Simulation summary

At the r²SCAN level, Ba$_3$Mo$_2$O$_7$ (barium molybdenum oxide) in I4/mmm, #139 shows a theoretical band gap of 0.00 eV.
According to GGA-PBEsol, Sc$_4$IrCuZn$_2$ intermetallic in R$\bar{3}$m, #166 (on the lattice of Lu4IrCuZn2) has a theoretical band gap of 0.00 eV.